## LiBC5 (space group Amm2), (010) facet, 11.5 Å thick
PBE results
surface formation energy: 3.15 J m⁻²

## ordered Li2TiSi0.5Ge0.5O5 (space group P-4m2)
PBE results
orientationally averaged effective hole mass (harmonic average): 1.510 m0

## TaTiO4 (space group Cmmm)
PBE results
cell length a: 6.678 Å
lattice constant b: 6.814 Å
lattice parameter c: 3.022 Å
mass density: 7.072 g/cm3
average nearest-neighbour interatomic distance: 2.018 Å
mean interatomic distance between tantalum and its 6 nearest neighbouring atoms: 2.025 Å

## ordered ZnSe0.8Te0.2 (space group I-4m2), (100) facet, 8.3 Å thick
PBE results
surface formation energy: 0.28 J m⁻²

## NbS2 (space group P63/mmc), neutral Nb vacancy (V_Nb), 24-atom supercell
PBE+D3(BJ) results
electronic DOS in a window of about ±0.4 eV centered on the Fermi energy: 0.612 states/eV per atom

## AgAu2 (space group Immm), (010) facet, 4.1 Å thick
EAM (force field) results
surface formation energy: 1.03 J m⁻²

## VOTe (space group Cmmm)
PBE results
electronic DOS in a window of about ±0.2 eV centered on the Fermi energy: 0.739 states/eV per atom
electron spin polarization in an energy window around E_F: 75.93 %
max. atomic spin moment m_s: 1.481 Bohr magnetons

## β-Ge3N4, vanadium on the Ge site, 1/12 substitution
optB86b-vdW+U results
M_tot per cell: 1 Bohr magnetons
max. atomic spin moment m_s: 0.997 Bohr magnetons

## GaAlNP (space group R3m), (11-20) facet, 5.1 Å thick
LDA results
E_vac − E_F: 4.63 eV

## MoReS4 (space group Cm)
SevenNet-l3i5 (machine-learned potential) results
remark: doubtful: it includes the strain energy of another functional's geometry
ΔH_f: -0.62 eV per atom

## NbCrN (space group P4/nmm), Bi on the Nb site (Bi_Nb), with 12.5% bismuth
r2SCAN results
cell length a: 3.053 Å
lattice parameter c: 7.412 Å
average of the 5 shortest interatomic distances from the doping site: 2.432 Å
per-atom volume change ΔV/V_0: 3.901 %

## Li3Ag3Sn2 (space group Pmm2), neutral Sn interstitial, under -1% of biaxial strain in the (001) plane (on the ordered crystal's own axes), 32-atom cell
PBEsol results
electronic DOS in a window of about ±0.4 eV centered on the Fermi energy: 0.242 states/eV per atom